First-principles data

ordered Ta₀.₇₅Nb₀.₂₅Co₂ (R3m), (0001) biaxial strain, ε = +3% by DFT-PBE => unit-cell edge length a 4.894 Å, unit cell dimension c 22.80 Å, ρ 11.66 g cm⁻³, average nearest-neighbour interatomic distance 2.490 Å, distance from niobium to the closest atom in its first coordination shell 2.738 Å, longest Nb bond length in the first coordination shell 2.953 Å
ordered Sn₀.₂₅Ge₀.₃₇₅Si₀.₃₇₅ (P3m1) by DFT (LDA) => unit-cell edge length a 4.057 Å, unit cell dimension c 13.36 Å, ρ 4.705 g cm⁻³, average nearest-neighbour interatomic distance 2.451 Å
In₂AlAsSb₂ (Imm2), (100) biaxial strain, ε = +3.6% by DFT (r2SCAN) => unit-cell edge length a 4.328 Å, b-axis length 13.82 Å, unit cell dimension c 6.480 Å, ρ 4.927 g cm⁻³, average nearest-neighbour interatomic distance 2.676 Å, distance from aluminum to the closest atom in its first coordination shell 2.564 Å
Ga2Al2AsP3 (Fmm2) by DFT-PBEsol => unit-cell edge length a 7.791 Å, b-axis length 7.794 Å, unit cell dimension c 11.01 Å, ρ 3.589 g cm⁻³, average nearest-neighbour interatomic distance 2.373 Å